Computed values

a-Si2N2O, reaction Si-N + H2S → Si-SH + H-N of one molecule with one Si-N bond, for one typical Si–N bond of length 1.69 Å, Si bound to 3 N and 1 O, departing N bound to 3 Si, Si–N–Si angles of 121° and 139° to this bond by rev-vdW-DF2 on r²SCAN+rVV10 geometries (remark: barely checked against measurements; a learned potential made the glass; other bonds change too; probably about 0.2 eV too low, to judge by coupled cluster on molecules; the attacked bond doesn't fully break) => E(TS) − E(free molecule) − E(empty glass) 3.20 eV, energy barrier relative to the most stable pre-reaction complex at the bond 0.48 eV